DFT results

Cu [Fm3̄m], {100}-microfaceted close-packed step (A step) on the (111) surface, unreconstructed, one layer high, from the vicinal (223) surface with terraces 10.2 Å wide
functional: DFT (PBEsol)
remark: the same calculation in r2SCAN+rVV10 missed its lab check
energy to form one repeat length of step edge: 307 meV
formation energy per unit length of step edge: 121.5 meV/Å